With optPBE-vdW, we obtain for Y6IrO12 (R-3) (+4.5% uniaxial strain along [0001]) a largest spin moment on one atom of 1.571 μB.

Calculations on monoclinic C7H4NiO2S7 (C2/c, monoclinic) with r²SCAN+D3(BJ) yield a lowest optical phonon at the zone centre (negative if imaginary) of 32.34 cm⁻¹.

Calculations on Au2Ga2C3 (R3m) with DFT-r2SCAN yield a volume of 14.2 Å³/atom.

Calculations on ScPd2Ni (P4/mmm) (spins ferromagnetic) with DFT (LDA) (remark: doubtful: it includes the strain energy of another functional's geometry) yield a formation energy of -0.71 eV/atom.